Compound  Space group  Theory  Magnetization M [μB per atom]
CuNpRbS$_3$  Cmcm  PBEsol  0.50